- L12 Mn₃Ge [Pm3̄m], ε_biax = +2% in the (001) plane: r2SCAN D_calc 7.126 g cm⁻³, mean NN distance 2.679 Å, minimum first-shell coordination distance d_min of Ge 2.679 Å, largest Ge–ligand distance in the first coordination shell 2.729 Å, ε_⊥ (normal to the (001) plane) -1.747 %
- LiAg3I4 [I-42m]: GFN1-xTB (tight binding) electron effective mass 0.37 m_e
- Nb₄GeC₂Sb [P6̄m2]: OFR2 heat of formation -0.56 eV/atom
- Hf2RhAu [P4/mmm]: PBEsol Debye temperature derived from elastic moduli 178.1 K
- Ru₃AgYb₂Si₄ [C222]: PBEsol heat of formation -0.69 eV/atom
- Ti₂CGe [R3m]: MS-B86bl (remark: doubtful: it includes the strain energy of another functional's geometry) heat of formation -0.84 eV/atom
- MoWTe₄ [R3m]: rVV10 calculated electronic band gap 0.76 eV
- Hg₃Mn₅S₈ [P3m1]: r2SCAN (remark: not the ground state) maximum spin magnetic moment on a single atom 4.480 μ_B
- Sn₂Sc₆C [P3̄m1]: PBEsol wavenumber of the lowest-lying optical phonon at the Brillouin zone centre (negative if imaginary) 104.5 cm^-1, ab-plane electron-phonon resistivity at 300 K 63.24 μΩ-cm, c-axis resistivity due to electron-phonon scattering at 300 K 130.0 μΩ-cm, electron-phonon coupling strength λ 0.508, electron mean free path at 300 K 2.209 nm
- AlGa₂P₃ [I4̄m2], +3% (001) biaxial strain, out-of-plane dimension fixed: TASK calculated electronic band gap 2.31 eV
- GeSi3 [P3m1]: LAK V/N 21.2 Å³ per atom
- NbCsRb₂S₄ [I4̄2m]: HSE06 calculated direct gap E_g,dir 3.478 eV